With DFT (r2SCAN), we obtain for Fr2Tl3I5 [C2/m] an energy of formation of -1.24 eV per atom.

With DFT (r2SCAN), we obtain for Zr3Ir2RhIn3 [P-62m, #189] an energy of formation of -0.76 eV per atom.

With PET-MAD-S 1.6 (machine-learned potential), we obtain for Y4Po3Te [Pm-3m, #221] an energy of formation of -1.19 eV per atom.

With DFT-PBEsol, we obtain for ordered AgCdGaTe0.5Se2.5 [P1, #1] an energy of formation of -0.41 eV per atom.

Calculations on CdHg4ZnS6 [Cm] with DFT (r2SCAN) yield an energy of formation of -0.45 eV per atom.

Calculations on LaPt4Zn2Al [R-3m] with hybrid DFT (HSE06) (remark: doubtful: it includes the strain energy of another functional's geometry) yield an energy of formation of -0.97 eV per atom.

Calculations on Li4Cd4TiAg [P4/m, #83] with WC (remark: doubtful: it includes the strain energy of another functional's geometry) yield an energy of formation of -0.07 eV per atom.

Calculations on Ag2Te2Se [C2/m, #12] with MACE-MPA-0 (machine-learned potential) yield an energy of formation of -0.01 eV per atom.

With DFT-PBEsol, we obtain for IrIn3 [Pnma, #62] an energy of formation of -0.18 eV per atom.

Calculations on Co3Cu5 [R-3m, #166] with DFT (r2SCAN) yield an energy of formation of 0.08 eV per atom.

With r2SCAN+SOC, we obtain for Sc2NbSi2 [P4/mbm] (remark: doubtful: it includes the strain energy of another functional's geometry) an energy of formation of -0.72 eV per atom.

With r2SCAN-L, we obtain for Hf4Ti2PdSb [Pm, #6] an energy of formation of -0.26 eV per atom.

With DFT-PBEsol, we obtain for CsTaAsPO8 [Cm, #8] an energy of formation of -2.24 eV per atom.

Calculations on Ru4CoAl5 [P4/mmm] with r2SCAN+rVV10 (remark: doubtful: it includes the strain energy of another functional's geometry) yield an energy of formation of -0.66 eV per atom.

With DFT (LDA), we obtain for Ca2Sc2AlSe6 [C2/m] an energy of formation of -1.66 eV per atom.

With PET-MAD-S 1.6 (machine-learned potential), we obtain for BeZn3S4 [P-43m, #215] an energy of formation of -1.07 eV per atom.

With PET-OMat-S (machine-learned potential), we obtain for LaNiGe2 [Cmcm, #63] an energy of formation of -0.78 eV per atom.

With DFT (r2SCAN), we obtain for a 2D slab of Hf2SiAsTe2 [P-4m2, #115] (layer number N = 1) (remark: doubtful: it includes the strain energy of another functional's geometry) an energy of formation of -0.82 eV per atom.

With DFT (r2SCAN), we obtain for Hf3Co6B3SiGe2 [Fmm2, #42] an energy of formation of -0.52 eV per atom.

Calculations on CsRbNa2Zn2S4 [C2] with DFT (r2SCAN) yield an energy of formation of -1.23 eV per atom.

Calculations on ScAgGe [P-6m2] with DFT (r2SCAN) yield an energy of formation of -0.50 eV per atom.

Calculations on Hf2Zr4Pt3AuNi2Al6 [Cm, #8] with r2SCAN+rVV10 yield an energy of formation of -0.90 eV per atom.

With PET-OMAD-S (machine-learned potential), we obtain for Hf5Ti2C3N4 [R3m, #160] an energy of formation of -1.53 eV per atom.

Calculations on ordered Cs0.75K0.25ScTe2 [Imm2, #44] with BLYP (remark: doubtful: it includes the strain energy of another functional's geometry) yield an energy of formation of -1.38 eV per atom.